Simulation summary

We ran HSE on a two-dimensional (2D) nanosheet of titanium tin sulfide (TiSnS4) (-1% biaxial strain in its plane) and found that its electron affinity (EA) is 6.14 eV.
When a two-dimensional (2D) nanosheet of ordered Bi2S1.5Te1.5 is calculated with GGA-PBE (remark: doubtful), the electron affinity (EA) is 4.27 eV.
When a sheet of GeSe (+0.8% biaxial strain in its plane) is calculated with GGA-PBEsol, the electron affinity (EA) is 3.49 eV.
When a two-dimensional (2D) nanosheet of ScSbSe2Te is calculated with HSE (remark: doubtful), the electron affinity (EA) is 4.61 eV.